First-principles data

| Crystal | Space group | System | Theory | Lowest optical-branch frequency at the BZ center (negative for an imaginary mode) [cm-1] |
|---|---|---|---|---|
| tetragonal lanthanum orthoniobate | I4_1/amd | - | PBEsol | 77.02 |
| Ca2PH | P-3m1 | - | r²SCAN | -451.1 |
| AgIn2NiBiSb | C2 | at 8 GPa | r²SCAN | 38.76 |
| orthorhombic FePt3B2 | Fmm2 | - | PET-OMat-S (machine-learned potential) | -92.78 |